First-principles data

According to DFT-HSE06, amorphous indium zinc oxide (1:5 In:Zn) with one O replaced by N (at the oxygen position bound to zinc at 2.02, 2.04 and 2.05 Å and to indium at 2.30 Å before defect formation) (remark: a learned potential made the glass; not checked against measurements, and a related check on crystals missed; one site in one model) has a (+/-) transition level above the valence band of 1.45 eV.

At the DD-RSH-CAM level, the As_Se defect in ordered ZnSe0.25S0.75 (P-43m) (chemically ordered alloy) (remark: a charge may not be stable; this method missed its lab check) shows a (3+/2+) triple donor level above the valence band of 0.22 eV, a (3+/2+) triple donor level below the conduction band of 3.48 eV, a (2+/+) double donor level above the valence band of 0.23 eV and a (2+/+) double donor level below the conduction band of 3.47 eV.

According to DFT-r2SCAN, the H_i defect in ordered Hf0.5Zr0.5O2 (Pc) (atomically ordered alloy, global-minimum geometry for each charge state q) (remark: not checked against measurements) has a (+/-) transition level above the valence band of 3.19 eV, a rate of change with pressure of E_T − E_V for the (+1/-1) level of 4 meV/GPa and a d(E_C − E_T)/dp, +1/-1 level of 9 meV/GPa.

At the DD-PBE0 on r2SCAN geometries level, aluminum interstitial in amorphous SiO2 (averaged over the lowest-energy site in each cell) (remark: not checked against measurements; a learned potential made the glass) shows a (3+/+) transition level above the valence band of 4.33 eV and a (+/0) donor level above the valence band of 6.85 eV.

At the DFT-r2SCAN level, the V_Hf–V_O pair in ferroelectric orthorhombic HfO2 (lowest-energy structure taken separately for each charge) (remark: not checked against measurements) shows a (2-/3-) triple acceptor level above the valence band of 4.27 eV, a rate of change with pressure of E_T − E_V for the (-2/-3) level of 6 meV/GPa and a d(E_C − E_T)/dp, -2/-3 level of 5 meV/GPa.

At the DD-RSH-CAM level, interstitial Ni in wurtzite BeO (P63mc) (remark: a lower state may be missing; less sure for a partly filled d or f shell; the host's gap may be too wide; this method missed its lab check) shows a (-/2-) double acceptor level above the valence band of 10.04 eV and a (-/2-) double acceptor level below the conduction band of 1.63 eV.

According to r2SCAN+rVV10 with HSE06 band edges, the Er_Mo defect in molybdenite (MoS2) (P63/mmc) (remark: the carriers may be the host's own; this method missed its lab check; 4f levels left out) has an acceptor ionization energy (0/-) of 0.17 eV, a (0/-) acceptor level below the conduction band of 1.31 eV, a (-/2-) double acceptor level above the valence band of 0.92 eV and a (-/2-) double acceptor level below the conduction band of 0.56 eV.

At the DFT-HSE06 level, the C_O defect in C-type Dy2O3 (remark: a charge may not be stable; the host's gap may be too narrow; 4f levels left out) shows a (4+/3+) transition level above the valence band of 2.52 eV, a (4+/3+) transition level below the conduction band of 2.96 eV, a (3+/2+) triple donor level above the valence band of 2.61 eV, a (3+/2+) triple donor level below the conduction band of 2.86 eV, a (2+/+) double donor level above the valence band of 3.05 eV and a (2+/+) double donor level below the conduction band of 2.43 eV.